Simulation summary

[r²SCAN+rVV10] glassy GeSe2, reaction Se-Se + H2S → Se-SH + H-Se of one molecule with one Se-Se bond, at one 2.34 Å bond picked for a low transition state and for a low product, with the attacked Se bonded to 1 Se and 1 Ge, and the leaving Se to 1 Se and 1 Ge at an angle of 101° to the bond (remark: barely checked against measurements; a learned potential made the glass; other bonds change too; probably about 0.2 eV too low, to judge by coupled cluster on molecules; a higher saddle may lie on the way; counted from a lower form of the glass): energy of the transition state with respect to the separated reactants (free molecule and glass) = 0.72 eV
[r²SCAN+rVV10] α-cristobalite SiO2(101) with 4.9 single silanols per nm², band of the O-H stretch of hydrogen-bonded OH bonded to Si (one mode per cell) at the reacting site before the step O-MoOCl3* + H2O → O-MoOCl2(OH)* + HCl (earlier: MoOCl4 binds at O-H and loses Cl as HCl), 1.6 nm² cell (remark: such values missed their lab check in r2SCAN+rVV10): wave number (harmonic) = 3672 1/cm, harmonic wavenumber after deuteration (H → D) = 2674 1/cm
[binary-encounter-Bethe (BEB) theory on G0W0 levels//ωB97X-D3(BJ)] gaseous InF3(CO), name: carbonyltrifluoroindium (remark: not checked against measurements): total electron ionization cross section at 15 eV = 0.191 Å², total electron ionization cross section at 20 eV = 1.67 Å², total electron ionization cross section at 30 eV = 4.59 Å², total electron ionization cross section at 50 eV = 8.03 Å², total electron ionization cross section at 70 eV = 9.48 Å², total electron ionization cross section at 100 eV = 10.2 Å²
[hybrid DFT (HSE06)] P on Si's site with added H near the interface of SiO2 on Si0.75Ge0.25(001) strained to Si, 3.5 Å into the Si0.75Ge0.25 from interface 1 (remark: one site in one model; a metastable level; the passivant doesn't stay bonded at the defect; this method missed its lab check): defect transition level (+2/+1) above EV of Si0.75Ge0.25 = 0.24 eV
[RPBE on r²SCAN+rVV10 geometries] a shorted capacitor of tetragonal (P4mm) PbZr0.5Ti0.5O3 (001) between Ni-ended NiAl(001) electrodes, 16 cation planes thick, ending in (Zr,Ti)O2 below and PbO above, ordered alloy, CsCl-type NiAl strained to fit the film, abrupt single-domain model, at the top electrode (remark: the same calculation in r2SCAN+rVV10 missed its lab check; carriers spilled into the film in r2SCAN+rVV10, so barriers and fields reflect a pinned band edge, not the interface; includes any change in the interface's bonding): ΔφBn on switching P from pointing toward the electrode to pointing away from it = 0.90 eV
[DFT (r2SCAN)] amorphous In-Zn-O with In:Zn = 5:1, O atom (bonded to 2 In and 2 Zn; 3.60 Å from the defect) at interstitial H (charge -1; as a hydroxyl; nearest metals Zn at 2.5 Å, Zn at 2.6 Å, In at 2.7 Å, In at 2.7 Å and In at 2.8 Å) (remark: such values missed their lab check; a learned potential made the glass; it may ionize in a larger cell; metals trap two of the electrons, and in HSE06 such forms are almost never as stable as charge +1): ¹⁷O quadrupole coupling C_Q (eQV_zz/h) = -2.40 MHz, ηQ = 0.37
[HISS] regular silicon-oxygen bond near the interface of amorphous Al2O3 on amorphous SiO2, 0.4 Å into the amorphous Al2O3 from interface 1, total charge 0, reaction: Si-O + HF → Si-F + H-O (remark: one path at one site in one model; an end point may not be fully relaxed; the path dips below its start; not checked against measurements): energy of the reaction-path starting point relative to the neutral site and HF at infinite separation = -0.22 eV
[binary-encounter-Bethe (BEB) theory on Hartree-Fock orbitals with an ωB97M-V threshold] gaseous GeHMe2, name: hydridodimethylgermanium (remark: this method missed its lab check): total electron ionization (EI) cross-section maximum = 10.1 Å²
[DFT (r2SCAN)] amorphous In-Zn-O with In:Zn = 1:5, O atom (neighbours Zn at 1.99 Å (which has 4 O), Zn at 2.00 Å (4 O), In at 2.09 Å (4 O), In at 2.23 Å (5 O); 2.73 Å from the defect) at interstitial H (charge -1; as H on metal; nearest metals In at 1.8 Å, Zn at 2.7 Å, In at 2.8 Å, Zn at 2.9 Å and Zn at 2.9 Å) (remark: not checked against measurements; a learned potential made the glass; usually not the lowest form at this charge; includes a lasting rearrangement of the glass; without the cell's charged background, about 0.2 eV higher per unit of positive charge; with the core hole its sign may differ): O 1s BE shift (initial state only) vs. mean O BE of the defect-free film = 0.37 eV, change in the atom's initial-state O 1s binding energy on introducing the defect = -0.29 eV
[r²SCAN+rVV10 on rev-vdW-DF2 geometries] H/Si(110) (1 ML, on-top sites), ordered monolayer of the alkene C12H7F17 (Si-H* + R-CH=CH2 → Si-CH2CH2R*, R = 1H,1H,2H,2H-perfluorodecyl) (remark: this kind of calculation missed its lab check): surface coverage giving the lowest energy per molecule, out of 2.39 and 3.19 = 3.19 molecules/nm²
[rev-vdW-DF2] CH2C(O)O/Ir(100): Bader charge on the adsorbate (net) = -0.73 e, ΔΦ (after minus before adsorption) at one adsorbate per 1.19 nm² = -0.26 eV, highest harmonic wavenumber of the adsorbate = 3100 1/cm
[HSE06+D3(BJ)//r²SCAN+rVV10] Re_6 cluster on an h-BN monolayer, unreacted with the surface (remark: the same calculation in r2SCAN+rVV10 missed its lab check; the flat form isn't level): relative energy of the upright or heaped isomer with respect to the flat-lying isomer = -3.62 eV
[LAK on r²SCAN geometries] amorphous InGaZnO_x (In/Ga/Zn molar ratio 10/1/1), O atom (of those within 4 Å) whose 1s level changes most at an O vacancy (charge 0) (remark: such values missed their lab check; a learned potential made the glass; some sites may ionize in a larger cell; some sites aren't minima in HSE06; some sites include a lasting rearrangement of the glass): mean absolute ¹⁷O NQCC (C_Q) of 26 oxygen sites = 3.32 MHz, minimum absolute nuclear quadrupole coupling constant C_Q of oxygen-17 among 26 sites = 1.05 MHz, largest absolute ¹⁷O quadrupole coupling constant C_Q among 26 sites = 5.63 MHz, 1σ scatter of absolute ¹⁷O C_Q values over 26 sites = 1.36 MHz, ¹⁷O NMR quadrupolar coupling magnitude abs(C_Q), averaged over the 4 sites with 2 O–In and 1 O–Ga bonds each = 4.37 MHz, magnitude of the ¹⁷O quadrupole coupling constant C_Q (e²qQ/h), mean of 6 sites bonded to 3 In = 4.70 MHz
[harmonic transition-state theory on rev-vdW-DF2] the reaction Si3H8* → SiH3SiH2* + SiH3* on Ni/Si-terminated NiSi(111) precovered with 6.9 Cl per nm², 1.16 nm² cell (remark: this method missed its lab check on clean surfaces' barriers): log10(k_rev/s⁻¹) at 300 °C, per site at unit coverages = -10.3, common logarithm of the reaction probability per surface collision from the gas phase at 300 °C, layer blocking not included = -18.8
[optB88-vdW//rev-vdW-DF2] CuAl2(001) surface reaction AlCl3* → AlCl2* + Cl* (θ phase, Al-terminated slab, 6.8 at./nm² of preadsorbed I), 1.46 nm² cell (remark: the same calculation in rev-vdW-DF2 missed its lab check on clean surfaces' barriers; the saddle has no imaginary mode on a rigid slab; the surface itself rearranges; the layer rearranges into a higher form than its reference, and a lower one may exist; any barrier to entering the layer is left out): transition-state level on the energy profile, with the gas-phase reactant as zero = 0.24 eV
[ωB97M-V//ωB97X-D3(BJ)] gas-phase ion-pair formation e⁻ + NbF5(NCMe) → NbF4(NCMe)⁺ + F⁻ + e⁻, NCMe: acetonitrile (remark: not checked against measurements): thermodynamic energy threshold E_thr at 0 K = 8.81 eV